## BaZn$_2$Si (space group R$\bar{3}$m)
HSE06 hybrid DFT results
volume: 24.1 Å³/atom

## TaPd2Pt (space group P4/mmm)
DFT (PBEsol) results
volume: 15.1 Å³/atom

## monoclinic InSe (space group C2/m)
rev-vdW-DF2 results
volume: 26.9 Å³/atom

## Ga$_2$Al$_2$PAs$_3$ (space group Amm2)
HSE06 hybrid DFT results
calculated smallest direct gap: 1.876 eV

## CuAu-ordered Ga$_{0.5}$Al$_{0.5}$N
HSE06 hybrid DFT results
calculated band gap: 4.17 eV

## Cs$_2$RbWF$_6$ (space group Fm$\bar{3}$m)
r2SCAN+D3(BJ) results
calculated band gap: 0.00 eV

## Ba2ZnWO6 (space group Fm-3m)
DFT-LDA results
mean electronic relative permittivity: 4.998
long-wavelength refractive index (mean over directions): 2.236
birefringence (extraordinary less ordinary index): 0.000

## H$_6$O$_2$ICl (space group R3m), -2% biaxial strain in the (0001) plane
HSE06+D3 results
calculated band gap: 5.60 eV

## CoNiZn$_2$ (space group P4/mmm)
TM results
volume: 11.6 Å³/atom

## Lu$_2$InSe (space group R$\bar{3}$m)
BLYP results
remark: doubtful: it includes the strain energy of another functional's geometry
formation energy: -0.94 eV/atom

## Ca2PdSi (space group Amm2)
DFT (PBEsol) results
Poisson's ratio (Hill average): 0.334
longitudinal speed of sound in a polycrystal: 4.418 km/s
transverse speed of sound in a polycrystal: 2.203 km/s
elastic Debye temperature: 254.9 K

## B2 NiAl, +1.5% shear strain between [110] and [001]
r2SCAN meta-GGA results
density of states within about 0.2 eV of the Fermi level: 0.406 states/eV per atom
mean Fermi velocity: 7.108 10⁵ m/s
energy relative to the unstrained cell: 1.175 meV/atom
shear stress: 2.131 GPa

## K$_2$TiNbO$_6$ (space group Fm$\bar{3}$m)
MS0 results
formation energy: -2.58 eV/atom

## Cd5PbSe4Te2 (space group P3m1)
r2SCAN+rVV10 results
formation energy: -0.57 eV/atom

## Zn$_3$Cd$_3$SeTe$_5$ (space group P3m1)
r2SCAN meta-GGA results
remark: without LO-TO splitting
highest zone-center phonon frequency: 198 cm-1

## WMo$_2$O$_8$ (space group P$\bar{3}$m1), -3% biaxial strain in the (0001) plane
r2SCAN+rVV10 results
density of states within about 0.4 eV of the Fermi level: 0.246 states/eV per atom
energy relative to the unstrained cell: 12.69 meV/atom
mean in-plane stress, positive in tension: -4.443 GPa